DFT results

orthorhombic Lu2Ir (space group Pnma) by r²SCAN+rVV10 -> density 13.52 g cm⁻³, E_compound − E_competing phases 13 meV per atom, E_coh per atom 6.40 eV/atom, density of states at the Fermi level 1.05 per eV per atom